When AlH2I adsorbed on Al/Ir-terminated IrAl(110) is calculated with rev-vdW-DF2 (remark: a bond is so stretched that an adsorbate may be little more than its pieces), the shortest adsorbate-to-substrate Al–Ir bond distance is 2.43 Å, the shortest adsorbate-surface Al-Al bond length is 2.81 Å, the shortest adsorbate-to-substrate H–Ir bond distance is 1.64 Å and the intramolecular Al–I bond length of the adsorbed species is 2.46 Å.